Calculations on (111) cleavage with Os replacing Al atoms at the fracture plane in Al (aluminum) [No. 225] (Os at the cleaved surface after relaxation, Os areal density 3.63 nm⁻², i.e. 1 per 4 in-plane primitive cells, uncharged cell, interlayer spacing 2.30 Å at the cut) with DFT-r2SCAN yield an Os Bader charge of -3.36 e, a shortest Os-Al interatomic distance of 2.545 Å and a vertical position of Os with respect to the outermost host atom (positive outward) of -0.31 Å. Calculations on a Ti substitutional (Ti_C) in C (carbon) [No. 227] (minimum-energy configuration at every charge state) with DD-r2SCAN yield a lowest eigenvalue of the elastic dipole tensor in charge state +1, with the Fermi level at the VBM (positive for lattice expansion) of 15.0 eV, an elastic dipole tensor, middle principal component, q = +1, EF at VBM, positive if the defect expands the lattice of 38.6 eV and an elastic dipole tensor, max. principal value (q = +1, EF at VBM, > 0 for expansion) of 45.7 eV. Calculations on substitutional Al on the Hf site (Al_Hf) in m-hafnia (net magnetization 2 μB (q = +1), 1 μB (q = 0)) with DFT-HSE06 (remark: the same atoms are lower as another defect; from an extrapolated curve; such values missed their lab check) yield a lattice relaxation energy in charge state +1, starting from the relaxed structure of charge state 0 of 0.98 eV and a mean number of phonons emitted (Huang–Rhys factor) on relaxing in charge state +1 from the charge 0 geometry of 29. With DFT-HSE06, we obtain for substitutional Br on the O site (Br_O) in A-lanthana (substitutional 1a site bonded to 6 La and 6 O, mean bond length at the site 2.94 Å, atoms exchanged with the pure elemental phases) (remark: not checked against measurements) a defect formation energy at the valence band maximum (q = 0) of 4.64 eV. Calculations on SiH2Cl2* dissociation to SiHCl2* + H* on the Ti5Si3(0001) surface exposing both Si and Ti with optB88-vdW//rev-vdW-DF2 (remark: not checked against measurements; the program warned about an electronic state) yield a reaction energy for separately adsorbed reactants and products of -1.19 eV. Calculations on the decomposition of adsorbed Al(acac)(CH3CH(CH2)CH3)2 to adsorbed Al(CH3CH(CH2)CH3)2 and adsorbed acetylacetonate on the Al/Ir-terminated (110) surface of IrAl (acac: acetylacetonate) with rev-vdW-DF2 (remark: this method missed its lab check; an earlier saddle may be higher; no saddle, and the path may rise further) yield a forward barrier on the proposed reaction coordinate, measured from the adsorbed reactant of 0.42 eV and a maximum energy along the proposed reaction path, relative to the gas-phase reactant of -1.52 eV. Calculations on AlN (wurtzite), B content 2.08% of cation sites (zero stress, single Al47BN48 SQS, homogeneous polarization switching via the nonpolar h-BN-like phase) with DFT-PBEsol yield a c-axis spontaneous polarization, half the polarization change on switching of 134.8 μC cm⁻². With RPBE, we obtain for a single Pd adatom on Ni(111) a shortest interatomic distance to Ni at the equilibrium adsorption site (lowest in energy) of 2.49 Å, a perpendicular height over the clean surface's highest atom, in the most favorable site of 2.00 Å, a Bader partial charge at the energetically preferred site of -0.14 e, an adatom local spin magnetic moment, magnitude, by Hirshfeld analysis at the energetically most favourable site of 0.21 μB and a relative energy of the hcp site with respect to the fcc site of 0.025 eV.